Calculated properties

## CrMoN2 (P-3m1), -1.5% biaxial strain in the (0001) plane
PBE results
remark: doubtful
strain normal to the (0001) plane: 0.813 %

## ordered Ga0.5Al0.5N (P3m1), +1.5% biaxial strain in the (0001) plane
PBEsol results
strain normal to the (0001) plane: -0.785 %

## Mo3InTe3 (P63/m), +1.5% biaxial strain in the (0001) plane
r2SCAN results
strain normal to the (0001) plane: -0.305 %

## SnPtS4 (P3m1), -0.8% biaxial strain in the (0001) plane
PBE+D3(BJ) results
strain normal to the (0001) plane: 0.904 %

## MoP (P-6m2), +2.4% biaxial strain in the (0001) plane
PBE results
strain normal to the (0001) plane: -1.408 %

## BiSbSe2Te (R3m), -1.2% biaxial strain in the (0001) plane
PBE+D3(BJ) results
strain normal to the (0001) plane: 1.311 %

## MnFeC2O6 (R-3), +3% biaxial strain in the (0001) plane
PBE results
strain normal to the (0001) plane: -2.987 %

## TaMoS3Se (P3m1), +2% biaxial strain in the (0001) plane
PBE+D3(BJ) results
strain normal to the (0001) plane: -0.565 %

## TiCrAlC (P-3m1), +1% biaxial strain in the (0001) plane
PBE results
strain normal to the (0001) plane: -0.573 %

## hexagonal-diamond Ge (P63/mmc), -2% biaxial strain in the (0001) plane
PBE results
strain normal to the (0001) plane: 0.628 %

## ScInO3 (R3c), -2% biaxial strain in the (0001) plane
PBEsol results
strain normal to the (0001) plane: 2.127 %

## AlV (P-6m2), +0.75% biaxial strain in the (0001) plane
PBEsol results
strain normal to the (0001) plane: -0.295 %

## LaRe3Si2 (P6/mmm), +1% biaxial strain in the (0001) plane
PBEsol results
strain normal to the (0001) plane: -0.829 %

## ordered In0.5Al0.5SnO3 (R3), +1% biaxial strain in the (0001) plane
PBEsol results
strain normal to the (0001) plane: -1.018 %

## YScN2 (P3m1), -1% biaxial strain in the (0001) plane
PBEsol results
strain normal to the (0001) plane: 0.488 %

## CrNbS4 (P-6m2), -0.5% biaxial strain in the (0001) plane
rVV10 results
remark: doubtful
strain normal to the (0001) plane: 0.253 %